Cd₂SbPS₆ [Cm] by PET-MAD-S 1.6+D3(BJ) (machine-learned potential) (remark: without LO-TO splitting) → highest optical phonon frequency at Γ 527 cm-1
HfSnS₄ [Pc] by MACE-MPA-0 (machine-learned potential) (remark: without LO-TO splitting) → highest optical phonon frequency at Γ 328 cm-1
MgHgZnTe₃ [P3m1] by PET-MAD-S 1.6 (machine-learned potential) (remark: without LO-TO splitting) → highest optical phonon frequency at Γ 273 cm-1
MoRuNi [C2/m] by MACE-MPA-0 (machine-learned potential) (remark: without LO-TO splitting) → highest optical phonon frequency at Γ 199 cm-1
NaSc2AgO4 [C2/m] by GGA-PBEsol (remark: without LO-TO splitting) → highest optical phonon frequency at Γ 538 cm-1
PdSeS [P2₁/c] by GGA-PBEsol (remark: without LO-TO splitting) → highest optical phonon frequency at Γ 426 cm-1
ordered Sb₂S₁.₅Te₁.₅ [Cm] by GGA-PBEsol (remark: without LO-TO splitting) → highest optical phonon frequency at Γ 247 cm-1
In₃Al₂P₂As₃ [R3m] by SevenNet-l3i5+D3(BJ) (machine-learned potential) (remark: without LO-TO splitting) → highest optical phonon frequency at Γ 433 cm-1
NbSnS₄ [P2/m] by optB88-vdW (remark: without LO-TO splitting) → highest optical phonon frequency at Γ 322 cm-1
W₅Mo₂ [C2/m] by EAM (force field) (remark: without LO-TO splitting) → highest optical phonon frequency at Γ 256 cm-1
YScIn₂N₄ [C2/m] by GGA-PBEsol (remark: without LO-TO splitting) → highest optical phonon frequency at Γ 577 cm-1
ThRu₂Ge₂ [I4/mmm] by GGA-PBEsol (remark: without LO-TO splitting) → highest optical phonon frequency at Γ 290 cm-1
Ga2Al2SiO8 [C2/m] by GGA-PBEsol (remark: without LO-TO splitting) → highest optical phonon frequency at Γ 862 cm-1
NiAgCu2 [P-3m1] by MACE-MPA-0 (machine-learned potential) (remark: without LO-TO splitting) → highest optical phonon frequency at Γ 244 cm-1
Zn₅S₂SeTe₂ [Imm2] by Stillinger-Weber (force field) (remark: without LO-TO splitting) → highest optical phonon frequency at Γ 437 cm-1
CoPd₂Ni₂ [I4mm] by PET-OMat-S (machine-learned potential) (remark: without LO-TO splitting) → highest optical phonon frequency at Γ 253 cm-1